[HISS+SOC] Ag₂TeI₆ (#162), free-standing 2D crystal, 1 layer thick: EA = 4.38 eV